First-principles data

## Mg2Zn3S5 (I-4m2), on the lattice of Mg2Cd3S5
GGA-PBEsol results
orientationally averaged effective hole mass (harmonic average): 0.548 m0

## SnCd2Ag4GeS8 (Pm, No. 6), pressure: 1.5 GPa
SCAN results
orientationally averaged effective hole mass (harmonic average): 0.433 m0

## Ti2Ba3O7 (Imm2, No. 44), under biaxial strain of -3% in the (010) plane, other dimensions fixed
r²SCAN results
remark: doubtful
orientationally averaged effective hole mass (harmonic average): 0.754 m0

## wurtzite-stannite ZnCu2GeS4
r²SCAN results
orientationally averaged effective hole mass (harmonic average): 0.524 m0

## alpha-B (R-3m, No. 166)
optB88-vdW results
orientationally averaged effective hole mass (harmonic average): 0.298 m0
measured: B (β-rhombohedral, R-3m): hole mass 1.8 m_e

## HfZrBa2O6 (P4/mmm, No. 123)
SCAN results
remark: doubtful
orientationally averaged effective hole mass (harmonic average): 1.266 m0

## Mg2CaSrCu2Si2N6 (C2, No. 5)
GGA-PBEsol results
orientationally averaged effective hole mass (harmonic average): 7.301 m0

## ZnO (P6_3mc, No. 186)
GGA-PBEsol results
orientationally averaged effective hole mass (harmonic average): 0.360 m0
measured: ZnO (wurtzite, P63mc): hole mass 0.59 m_e

## HfCd4SiO8 (P2/m, No. 10)
r²SCAN results
orientationally averaged effective hole mass (harmonic average): 2.589 m0

## Ag4Cl2IBr (I-4, No. 82)
AM05 results
orientationally averaged effective hole mass (harmonic average): 0.655 m0

## AgRuF6 (R-3, No. 148)
HLE17 results
remark: doubtful
orientationally averaged effective hole mass (harmonic average): 2.587 m0

## moganite (SiO2) (C2/c, No. 15), (010) in-plane biaxial strain of -1.6%
GGA-PBEsol results
remark: doubtful
orientationally averaged effective hole mass (harmonic average): 3.096 m0

## MgCd3S2Te2 (R3m, No. 160)
r²SCAN results
orientationally averaged effective hole mass (harmonic average): 0.320 m0
polycrystalline shear modulus in the Voigt-Reuss-Hill approximation: 15.36 GPa
Hill Young's modulus E_H: 41.56 GPa
c11: 71.93 GPa
c12: 35.21 GPa

## Mo4ZrHfO16 (C2/m, No. 12), under uniaxial strain of +1% in the [100] direction
r²SCAN results
remark: doubtful
orientationally averaged effective hole mass (harmonic average): 2.282 m0

## GeSi5 (P-3m1)
r²SCAN results
orientationally averaged effective hole mass (harmonic average): 0.201 m0

## Al2Ga3YN6 (C222, No. 21)
GGA-PBEsol results
remark: doubtful
orientationally averaged effective hole mass (harmonic average): 2.210 m0

## CO2-III (Cmce), at 4 GPa
DFT-LDA results
orientationally averaged effective hole mass (harmonic average): 1.931 m0

## MnN2O2 (P-3m1, No. 164)
TASK results
remark: doubtful
orientationally averaged effective hole mass (harmonic average): 3.595 m0

## AlIn3Zn2O8 (R-3m, No. 166)
revTPSS results
remark: doubtful
orientationally averaged effective hole mass (harmonic average): 1.393 m0

## C6H8Cl2N2Pd (P2/c), +2% biaxial strain in the (010) plane, other dimensions held
BEEF-vdW results
orientationally averaged effective hole mass (harmonic average): 1.286 m0

## C6H6N2O2Te (P-1), at 0.5 GPa
rVV10 results
remark: doubtful
orientationally averaged effective hole mass (harmonic average): 2.039 m0

## CS2 (R-3c, No. 167)
r²SCAN+rVV10 results
orientationally averaged effective hole mass (harmonic average): 2.422 m0

## CaO (Pm-3m, No. 221), pressure: 6 GPa
AM05 results
orientationally averaged effective hole mass (harmonic average): 0.679 m0

## Ge2SeTe (Pmn2_1, No. 31), (010) in-plane biaxial strain of +2.4%
rev-vdW-DF2 results
orientationally averaged effective hole mass (harmonic average): 0.348 m0
strain energy: 7.187 meV per atom
average in-plane stress (σ_xx + σ_yy)/2 (tensile > 0): 1.787 GPa